Crystal  Space group  Functional  Result
Ag4LaSr3  P4/mmm  r2SCAN  states at the Fermi level 0.86 per eV per atom
MgZrAgZn  F-43m  r2SCAN  mean Bader basin volume (Mg) 6.0 Å³; mean Bader basin volume (Zr) 16.4 Å³; mean Bader basin volume (Ag) 27.2 Å³; mean Bader basin volume (Zn) 23.3 Å³
Cu3GaSc4  R-3m  r2SCAN  nearest neighbours (Sc–Cu) 2.77 Å; nearest neighbours (Sc–Ga) 2.85 Å
B6Ba2MgO12  R-3  r2SCAN  formation energy -2.87 eV per atom
Br4MgMn  P2/m  r²SCAN+U+rVV10  formation energy -1.48 eV per atom
WMoTe2Se2  P-3m1  HSE06  calculated band gap 1.03 eV
Cu2P2Sc  P-3m1  r2SCAN  elastic constant (C11) 201 GPa; elastic constant (C12) 74.3 GPa; elastic constant (C13) 86.6 GPa; elastic constant (C33) 173 GPa; elastic constant (C44) 43.3 GPa; elastic constant (C14) 11.1 GPa
MgS14Si2Y6  P3  r2SCAN  electron mass (in the ab plane) 1.1 m_e; electron mass (along c) 0.67 m_e
ClCrO4Sr2  Pbcm  r²SCAN+U shifted to the HSE06 gap  refractive index at 589 nm (along a) 1.89; refractive index at 589 nm (along b) 1.86; refractive index at 589 nm (along c) 1.87
C2CoNb4S4  P2/m  r2SCAN  mean Bader charge (Co) 0.79 e; mean Bader charge (Nb) 1.74 e; mean Bader charge (C) -1.90 e; mean Bader charge (S) -0.99 e
Cu3La4O4Se4  I-42m  r2SCAN  reflectance (450 nm) 23 %; reflectance (550 nm) 19 %; reflectance (633 nm) 20 %; reflectance (650 nm) 21 %
Ta2AuAl  I4/mmm  r2SCAN  volume 16.8 Å³ per atom
Br6CsLiPt  P312  r²SCAN+rVV10 shifted to the HSE06 gap  refractive index at long wavelengths 1.99; electronic permittivity 3.95; refractive index at 589 nm 2.14; birefringence at long wavelengths 0.046; birefringence at 589 nm 0.086; Abbe number 6.2
FNbO2  P212121  r2SCAN  electron density of states mass 2.7 m_e; effective density of conduction states at 300 K 1.1e+20 per cm³; distance to the next conduction band 0.00 eV; hole mass 6.2 m_e; hole density of states mass 9.9 m_e; effective density of valence states at 300 K 7.8e+20 per cm³
ZrTi2Ni4Sb4  I-42m  r²SCAN shifted to the HSE06 gap  refractive index at long wavelengths 4.28; electronic permittivity 18.3; refractive index at 589 nm 4.89; birefringence at long wavelengths 0.034; birefringence at 589 nm 0.240; onset of direct absorption at 1 per μm 1.42 eV
SrMg4Ir  Pmma  r2SCAN  bulk modulus 41 GPa
TlNi3O6  C2/m  HSE06  sizes of the largest moments within atomic spheres (Ni) 0.90 μB; sizes of the largest moments within atomic spheres (O) 0.17 μB
Sr7V4Te12O41  P-1  r²SCAN shifted to the HSE06 gap  onset of direct absorption at 1 per μm 4.01 eV; calculated onset above band gap 0.02 eV; onset of direct absorption at 10 per μm 4.51 eV; direct absorption at 589 nm 0.00 per μm; efficiency of an ideal solar cell 0.5 μm thick by direct absorption 0.0 %
KMgS3Y  P21/m  r²SCAN+rVV10  volume 26.6 Å³ per atom
CaAgScF6  P42nm  r2SCAN  bulk over shear modulus 4.12; longitudinal sound speed 4.90 km/s; transverse sound speed 2.10 km/s; mean sound speed 2.37 km/s; Debye temperature 284 K; minimum lattice thermal conductivity 0.82 W/(m K)
Ag4Ca3Ge4  Immm  r2SCAN  formation energy -0.41 eV per atom
Nb4SiTe4  Pbam  r²SCAN+rVV10  band centre from the Fermi level (filled shells, Te 5p) -2.65 eV
PbB2S4  Cccm  r2SCAN  electron mass (along c) 0.63 m_e; electron mass (along a) 1.2 m_e; electron mass (along b) 2.1 m_e
PdF2  P3121  HSE06  calculated least direct gap 3.00 eV; calculated band gap with spin-orbit coupling 2.80 eV